crystal; space group; case; theory; remark; result
zero-bias MIM junction of FE ZrO₂(111) (Pca2_1) with Ru(0001) on both sides; -; 6 cation planes thick, hcp Ru strained to fit the film, abrupt single-domain model, polarization counted from cubic fluorite, with 1 O removed for each outermost cation at its top interface; PBEsol with a finer k-mesh on r2SCAN+rVV10 geometries; not checked against measurements; energy of the up-polarized state relative to the down-polarized state 0.28 J/m²
Ge4Se3S; P-1; Sn on Ge's site, an ordered alloy, on the 2i site with 1 S + 2 Se neighbours at a mean 2.53 Å; DD-RSH-CAM; -; "shortest Sn–S bond length, q = 0 2.64 Å; Sn displacement from the ideal lattice site, charge state 0 0.18 Å"